Calculated properties

When Y3Ga5O12 [Ia-3d] is calculated with HSE06 hybrid DFT, the E_form is -2.68 eV atom⁻¹.

We ran r2SCAN meta-GGA on AlSr3NaSb2Se2 [P2/m] and found that its E_form is -1.43 eV atom⁻¹.

When Ba2Fe2SiO7 [P21] is calculated with r2SCAN+U, the E_form is -2.65 eV atom⁻¹.

We ran r2SCAN meta-GGA on MoBAs [Pmma] and found that its E_form is -0.19 eV atom⁻¹.

We ran r2SCAN meta-GGA on Ba2BeO3 [C2/m] and found that its E_form is -2.78 eV atom⁻¹.

We ran r2SCAN meta-GGA on Cu3La2Sr2O10 [I4/mmm] and found that its E_form is -2.17 eV atom⁻¹.

When ScFeCa2O5 [Pmc2_1] is calculated with r2SCAN+U, the E_form is -3.03 eV atom⁻¹.

When AlAu6Se2 [C2] is calculated with r2SCAN meta-GGA, the E_form is -0.14 eV atom⁻¹.

We ran r2SCAN meta-GGA on NbTaMgO6 [P-42_1m] and found that its E_form is -3.04 eV atom⁻¹.

When Hf2CP [P63/mmc] is calculated with r2SCAN meta-GGA, the E_form is -1.24 eV atom⁻¹.

When AlPtRuTa2Sb [R3m] is calculated with r2SCAN meta-GGA, the E_form is -0.57 eV atom⁻¹.

We ran r2SCAN meta-GGA on Re2MoC [P3m1] and found that its E_form is 0.00 eV atom⁻¹.